Calculations on a Hf atom (in C9H16HfN2; bonded to 2 N and 6 C, and to 2 O of the surface) of the adsorbed product of the step O-Hf(C5H5)(NMe2)2* + O → O-Hf(C5H5)(NMe2)(NMeCH2)* + OH (earlier: HfCp(NMe2)3 binds at O-H and loses NMe2 as HNMe2) on hydroxylated m-HfO$_2$(-111) slab with 2.3 singly coordinated and 2.3 bridge-bonded OH groups per nm² of surface (areal coverage of 0.76 per square nanometer) with r2SCAN on r2SCAN+rVV10 geometries (remark: the product may have lower forms) yield a Bader charge of Hf (ground state) of 2.33 e, a Bader charge of Hf (with the core hole, counting its charge) of 2.28 e, a local spin moment of Hf (ground state) of 0.10 μB, a local spin moment of Hf (with the core hole) of 0.25 μB and an adsorbate's gain of Bader electrons with the core hole (which overstates the charge transfer) of 0.35.